LuGaN2 (P3m1) | HSEsol | mean atomic volume: 12.6 Å³ per atom
hexagonal Rb₂PtBr₆ (P6₃mc) | r2SCAN+rVV10 | mean atomic volume: 30.8 Å³ per atom
orthorhombic SrNi₄PtSi₃ (Cmcm) | DFT (r2SCAN) | mean atomic volume: 14.8 Å³ per atom
monoclinic Sr₂HfGeO₆ (C2/m) | HSE06+D3 | mean atomic volume: 12.0 Å³ per atom
tetragonal Fe₂VF₆ (P4₂/mnm) | r2SCAN+rVV10 | mean atomic volume: 12.0 Å³ per atom
CsMoCl4 (P4/mmm) | r2SCAN+U+rVV10 | mean atomic volume: 32.0 Å³ per atom
orthorhombic La₂Co₂O₅ (Ima2) | DFT (r2SCAN) | mean atomic volume: 13.5 Å³ per atom
NiSe2I2Br4 (P-1) | r2SCAN+rVV10 | mean atomic volume: 32.0 Å³ per atom
EuRh2Si2 (I4/mmm) | DFT (PBE) | mean atomic volume: 17.2 Å³ per atom
triclinic KNaPb₂Se₃ (P1̄) | r2SCAN+rVV10 | mean atomic volume: 31.0 Å³ per atom
rhombohedral FeHfO₃ (R3̄) | DFT (PBE) | mean atomic volume: 11.9 Å³ per atom
NbMoIr2 (Pmm2) | DFT (r2SCAN) | mean atomic volume: 15.3 Å³ per atom
rhombohedral Nb₃C (R3̄c), treated as non-magnetic | DFT (r2SCAN) | mean atomic volume: 15.4 Å³ per atom
monoclinic Fe₂O(AsO₄) (Cc) | DFT (PBEsol) | mean atomic volume: 12.1 Å³ per atom
tetragonal IrCuH₈ (I4̄) | r2SCAN+D4 | mean atomic volume: 7.4 Å³ per atom
Cs2LaIO6 (R-3m) | r2SCAN+rVV10 | mean atomic volume: 18.3 Å³ per atom